When the Cr-Al compound CrAl3 (space group I4/mmm) is calculated with r2SCAN meta-GGA, the electronic DOS in a window of about ±0.4 eV centered on the Fermi energy is 0.297 states/eV per atom, the Voigt–Reuss–Hill shear modulus is 90.00 GPa, the Hill-averaged Young's modulus is 208.2 GPa, the highest spin magnetic moment among all atomic sites is 2.882 μB, the polycrystalline Poisson's ratio ν (Hill average) is 0.157 and the polycrystalline longitudinal elastic wave velocity vl is 7.676 km/s.

When Si9C7 (space group P3m1) is calculated with MN15-L (remark: doubtful: the cell's symmetry or starting geometry may have kept it from a lower structure), the electronic DOS in a window of about ±0.4 eV centered on the Fermi energy is 0.175 states/eV per atom.

When VPd5Te (space group P4/mmm) (-1.5% uniaxial strain along [001]) is calculated with DFT (PBEsol), the electronic DOS in a window of about ±0.4 eV centered on the Fermi energy is 0.909 states/eV per atom, the highest spin magnetic moment among all atomic sites is 1.592 μB, the strain energy is 1.199 meV/atom and the uniaxial stress (tension positive) is -1.369 GPa.

When the gold zinc fluoride Au2Zn2F7 (space group C2/m) is calculated with HSE06 hybrid DFT (remark: doubtful: the average over energy may be far from the value at the Fermi level itself, and can even change the other way), the electronic DOS in a window of about ±0.4 eV centered on the Fermi energy is 0.238 states/eV per atom.

When the yttrium nickel palladium arsenide Y2NiPdAs2 (space group Pmc21) is calculated with r2SCAN meta-GGA, the electronic DOS in a window of about ±0.4 eV centered on the Fermi energy is 0.362 states/eV per atom.

When Sr2LaMn2O7 (space group I4mm) (no spin) is calculated with r2SCAN meta-GGA, the electronic DOS in a window of about ±0.4 eV centered on the Fermi energy is 0.806 states/eV per atom and the ΔE vs. FM start is 1972 meV per Mn atom.

We ran DFT (PBEsol) on C14 Laves phase Cr2Ti and found that its electronic DOS in a window of about ±0.4 eV centered on the Fermi energy is 0.760 states/eV per atom.

We ran DFT-LDA on the cadmium silver bismuth antimonide Cd4Ag4Bi3Sb (space group I4mm) (on the lattice of Mg4Ag4Bi3Sb) and found that its electronic DOS in a window of about ±0.4 eV centered on the Fermi energy is 0.318 states/eV per atom.

When the Nb-Ru-Al-Ni compound Nb3Ru6AlNi2 (space group Immm) is calculated with r2SCAN+rVV10, the electronic DOS in a window of about ±0.4 eV centered on the Fermi energy is 1.032 states/eV per atom.

We ran r2SCAN+D3(BJ) on the lanthanum silver oxide LaAg3O4 (space group Pm-3n) and found that its electronic DOS in a window of about ±0.4 eV centered on the Fermi energy is 0.334 states/eV per atom.

We ran DFT (PBEsol) on Co2NiGa (space group P4/mmm) (spins 90° spiral) and found that its electronic DOS in a window of about ±0.4 eV centered on the Fermi energy is 1.375 states/eV per atom, its highest spin magnetic moment among all atomic sites is 1.223 μB and its energy relative to the state initialized with parallel spins is 45.94 meV per Co atom.

We ran HSE06 hybrid DFT on the Ti-Al compound Ti5Al11 (space group P4mm) and found that its electronic DOS in a window of about ±0.4 eV centered on the Fermi energy is 0.300 states/eV per atom.

When the hafnium niobium oxide Hf3NbO8 (space group Cmmm) (+2% uniaxial strain along [001]) is calculated with rMS-RPBEl (remark: doubtful: a missing or small moment may come from starting with too little spin, or none), the electronic DOS in a window of about ±0.4 eV centered on the Fermi energy is 0.403 states/eV per atom.

When C4OZr8 (space group P-4m2) is calculated with DFT (PBEsol), the electronic DOS in a window of about ±0.4 eV centered on the Fermi energy is 0.541 states/eV per atom.

We ran HSE12s on SrCa7Ni4 (space group P1) (+1.5% biaxial strain in the (100) plane) and found that its electronic DOS in a window of about ±0.4 eV centered on the Fermi energy is 0.593 states/eV per atom.

When D024 TiPt3 (space group P63/mmc) (+2% biaxial strain in the (0001) plane) is calculated with revTPSS (remark: doubtful: the average over energy may be far from the value at the Fermi level itself, and can even change the other way), the electronic DOS in a window of about ±0.4 eV centered on the Fermi energy is 0.572 states/eV per atom.

We ran BEEF-vdW on W3Ti2Si2C7 (space group R3m) (at 3 GPa) (remark: doubtful: the average over energy may be far from the value at the Fermi level itself, and can even change the other way) and found that its electronic DOS in a window of about ±0.4 eV centered on the Fermi energy is 0.404 states/eV per atom.

When the Co-Pd compound CoPd2 (space group C2/m) (spins alternating (010) planes) is calculated with HSE06 hybrid DFT, the electronic DOS in a window of about ±0.4 eV centered on the Fermi energy is 0.312 states/eV per atom and the highest spin magnetic moment among all atomic sites is 2.517 μB.

We ran r2SCAN meta-GGA on the U-Sn compound USn3 (space group P4/mmm) and found that its electronic DOS in a window of about ±0.4 eV centered on the Fermi energy is 0.690 states/eV per atom and its highest spin magnetic moment among all atomic sites is 2.493 μB.

When Fe9Al8In4 (space group P1) (+0.75% biaxial strain in the (100) plane) is calculated with HSE06 hybrid DFT, the electronic DOS in a window of about ±0.4 eV centered on the Fermi energy is 0.224 states/eV per atom, the spin polarization around the Fermi energy is -16.08 % and the highest spin magnetic moment among all atomic sites is 2.796 μB.

When the magnesium gold phosphide MgAu4P2 (space group P42/mnm) is calculated with PBEsol+D3, the electronic DOS in a window of about ±0.4 eV centered on the Fermi energy is 0.184 states/eV per atom.

We ran r2SCAN meta-GGA on Ti3NbMn4 (space group Pmmm) and found that its electronic DOS in a window of about ±0.4 eV centered on the Fermi energy is 1.081 states/eV per atom and its ΔE relative to the Fmmm configuration is 4.529 meV/atom.

When the lanthanum yttrium oxide LaY2O4 (space group Cmcm) (-0.75% biaxial strain in the (001) plane) is calculated with HSE06 hybrid DFT (remark: doubtful: the average over energy may be far from the value at the Fermi level itself, and can even change the other way), the electronic DOS in a window of about ±0.4 eV centered on the Fermi energy is 0.125 states/eV per atom.

We ran DFT (PBEsol) on the Hf-Mn-Rh-Ir compound HfMnRhIr (space group P-42m) and found that its electronic DOS in a window of about ±0.4 eV centered on the Fermi energy is 0.519 states/eV per atom, its spin polarization around the Fermi energy is -5.19 % and its highest spin magnetic moment among all atomic sites is 3.761 μB.